Simulation summary

formula	space group	case	theory	remark	result	lab value
NbTaCSi	R3m	on the lattice of HfTaCSi	r²SCAN+rVV10	-	density of states within about 0.2 eV of the Fermi level 0.667 states/eV per atom; mean Fermi velocity 5.084 10⁵ m/s	-
dimercury oxide	Pn$\bar{3}$m	-	PBE	doubtful	density of states within about 0.2 eV of the Fermi level 0.240 states/eV per atom	-
Ti2SiGe	Pmmm	-0.75% biaxial strain in the (001) plane	PBE	-	density of states within about 0.2 eV of the Fermi level 0.588 states/eV per atom; mean in-plane stress, positive in tension -1.567 GPa	-
fcc elemental potassium	-	-	AM05	-	density of states within about 0.2 eV of the Fermi level 0.645 states/eV per atom; mean Fermi velocity 9.068 10⁵ m/s; Drude plasma energy (mean over directions) 4.770 eV; resistivity times mean free path, ρλ (mean over directions) 20.04 10⁻¹⁶ Ω m²; energy relative to the bcc structure 26.04 meV/atom	K (Im-3m): plasma energy = 3.9 eV
InGaSbCl	P3m1	-	vdW-DF-C09	-	density of states within about 0.2 eV of the Fermi level 0.306 states/eV per atom	-
NbMoCN	P3m1	-	PBEsol	-	density of states within about 0.2 eV of the Fermi level 0.190 states/eV per atom; mean Fermi velocity 3.589 10⁵ m/s	-
LiTl$_{3}$Ga$_{3}$Bi	P4mm	-	PBEsol	doubtful	density of states within about 0.2 eV of the Fermi level 0.264 states/eV per atom	-
HfZr	P-6m2	-	PBE+SOC	-	density of states within about 0.2 eV of the Fermi level 0.917 states/eV per atom; mean Fermi velocity 3.035 10⁵ m/s	-
Cu6GaBi	P-6m2	+1% biaxial strain in the (0001) plane	PBE	-	density of states within about 0.2 eV of the Fermi level 0.305 states/eV per atom; mean in-plane stress, positive in tension 0.971 GPa	-
Fe$_{2}$CoPd	P4/mmm	+1.6% uniaxial strain along [100], other dimensions held	RPBE	-	density of states within about 0.2 eV of the Fermi level 0.628 states/eV per atom; mean Fermi velocity 3.656 10⁵ m/s; spin polarisation near the Fermi level -57.02 %; largest spin moment on one atom 3.027 μB; energy relative to the unstrained cell 2.046 meV/atom; uniaxial stress, positive in tension 3.243 GPa	-
strontium digallide	P6/mmm	-1.5% uniaxial strain along [1-100]	r2SCAN	-	density of states within about 0.2 eV of the Fermi level 0.377 states/eV per atom; mean Fermi velocity 6.170 10⁵ m/s; energy relative to the unstrained cell 2.453 meV/atom; uniaxial stress, positive in tension -1.984 GPa	-
CoNi$_{3}$GeSi	P3m1	on the lattice of PdNi3GeSi	PBEsol	-	density of states within about 0.2 eV of the Fermi level 0.638 states/eV per atom; Drude plasma energy (mean over directions) 4.396 eV; Drude plasma energy (in the basal plane) 4.995 eV; Drude plasma energy (along c) 2.841 eV; resistivity times mean free path, ρλ (mean over directions) 11.17 10⁻¹⁶ Ω m²; resistivity times mean free path, ρλ (in the basal plane) 8.940 10⁻¹⁶ Ω m²	-